Task: estimate the HSE06 result for Sr3PbSe2S2 (I4/mmm, tetragonal).
Answer: V/N 29 A^3/atom

Task: estimate the r²SCAN+rVV10 result for Sr2GaNbO6 (R-3, rhombohedral).
Answer: averaged effective mass of the heavier carrier type (electron or hole) 2.07 m0 and ⟨m*⟩(heavier carrier)/⟨m*⟩(lighter carrier) 1.01

Task: estimate the r2SCAN result for KHCl2 (Pnnm, orthorhombic).
Answer: E_f -1.4 eV per atom

Q: What does r²SCAN+rVV10 give for PbTaSe2 (P-6m2, hexagonal)?
A: The spin polarization of the current (negative for minority spin) is 0.0 %, the rms Fermi velocity is 6.22 10⁵ m/s, the ωp,min over all directions is 2.50 eV, the product of bulk resistivity and electron mean free path is 19.8 10⁻¹⁶ Ω m², the (ρλ)_min (best transport axis) is 15.0 10⁻¹⁶ Ω m² and the ρ × λ (worst-case axis) is 54.0 10⁻¹⁶ Ω m².

Task: estimate the r²SCAN, of the electrons alone result for osarsite (OsAsS) (P21/c, monoclinic).
Answer: index of refraction 3.976 and optical birefringence 0.194

Q: What does r²SCAN+rVV10 give for PbSn3S4 (Cmc21, orthorhombic)?
A: The E_f is -0.6 eV per atom.

Q: What does r2SCAN give for LiCuH2 (R-3m, rhombohedral)?
A: The ρ is 3.39 g cm⁻³.

Q: What does r2SCAN give for PbBi2Ta2O9 (Fmm2, orthorhombic)?
A: The calculated energy band gap is 3.0 eV.

Task: estimate the r²SCAN with the coupling to phonons result for Th2Tl (I4/mcm).
Answer: r2SCAN Sommerfeld coefficient 7.71 mJ/(mol K²)

Q: What does r²SCAN+D4 give for HIO (Pnma)?
A: The V/N is 22 A^3/atom.

Task: estimate the r2SCAN result for SrCdAsH (P4/nmm, tetragonal).
Answer: ρ 5.49 g cm⁻³, ΔE vs. competing phases 37 meV per atom and cohesive energy 2.75 eV per atom

Q: What does r2SCAN give for ScGaS2 (R-3m, rhombohedral)?
A: The magnetization M is 0.0 μB per atom.

Task: estimate the r²SCAN+rVV10 result for SrPbZnI6 (P1).
Answer: E_f -1.1 eV per atom

Q: What does r2SCAN give for CsKLa2O4 (Pm) (remark: without LO-TO splitting)?
A: The ω_max(Γ) is 448 cm-1.

Task: estimate the Boltzmann equation in PET-OMat, on a structure that the potential relaxed and DFT didn't result for CoBO3 (R-3c, rhombohedral) (temperature: 300).
Answer: isotropic average of the lattice thermal conductivity κl at 300 K from MLP-based BTE calculations 49.18 W/(m·K), phonon thermal conductivity in the direction of highest conductivity at 300 K from Boltzmann transport calculations with an ML potential 49.23 W/(m·K), lowest principal lattice thermal conductivity (LTC) at 300 K from a phonon BTE calculation with a machine learning potential (MLP) 49.08 W/(m·K), κph anisotropy ratio (max/min, 300 K, MLFF + BTE) 1.00, isotopically pure mean κL at 300 K (MLIP, BTE) 49.57 W/(m·K) and avg. phonon linewidth/frequency (300 K, BTE, ML potential) 0.7 %

Q: What does r2SCAN give for Hf6Be22B (Fm-3m, cubic)?
A: The E_f is -0.2 eV per atom.

Task: estimate the r2SCAN result for Na2TiGeO5 (P4/nmm, tetragonal).
Answer: ρ 3.61 g cm⁻³, ΔE vs. competing phases -12 meV per atom and cohesive energy 5.21 eV per atom
Experiment gives it a density of 3.56 g/cm³ (single crystal, X-ray density, X-ray diffraction).

Task: estimate the r²SCAN+rVV10 result for PdCdAs (F-43m).
Answer: photon-energy span of the hyperbolic band 0.00 eV, chroma C* 12, L* 69, redness (a*) 2, CIELAB b* -11 and smallest principal plasma frequency ħω_p 5.90 eV

Task: estimate the the Bethe-Salpeter equation (on r²SCAN's bands) result for Si2ClF3 (Cm, monoclinic).
Answer: BSE binding energy of the lowest singlet exciton 1.448 eV, energy offset ΔE of the lowest optically bright exciton from the lowest singlet state 0.000 meV, total oscillator strength of the lowest bright exciton 3.64 per nm³ and singlet–triplet energy gap ΔEST 326.4 meV

Task: estimate the r2SCAN result for FeNiPtGe (Pmmm, orthorhombic).
Answer: maximum magnetic moment on an individual atom 3.00 Bohr magnetons, saturation magnetic polarisation Js 0.00 T, Fermi-level spin polarization magnitude 0.0 % and energy of the lowest non-ferromagnetic order relative to the ferromagnetic state -90.3 meV per magnetic atom

Task: estimate the r²SCAN, from the Fermi surface result for Sr3Si2N2 (P21/m, monoclinic).
Answer: average plasma frequency 2.22 eV

Q: What does r2SCAN give for Zr2AsTe2 (R-3m)?
A: The planar-surface αs is 56 %, the localized surface plasmon resonance quality factor −ε1/ε2 at 633 nm is 0.00, the reflectance R at λ = 633 nm is 40 %, the ΔR between polarizations at 633 nm is 16 points and the principal plasma energy ratio ħω_p,mid/ħω_p,max is 1.

Q: What does r2SCAN give for cubic perovskite RbPaO3?
A: The incompressibility is 143 GPa, the G is 71 GPa and the Young's modulus is 183 GPa.

Q: What does r2SCAN give for Ca4MgGe2N6 (Fddd, orthorhombic)?
A: The calculated energy band gap is 2.5 eV.